Computed values

[r2SCAN meta-GGA] cubic PbSnBa2O6 in Fm-3m (remark: doubtful: it includes the strain energy of another functional's geometry): enthalpy of mixing ΔH_mix from the Pm-3m end members BaSnO3 and BaPbO3 = 1.189 meV per atom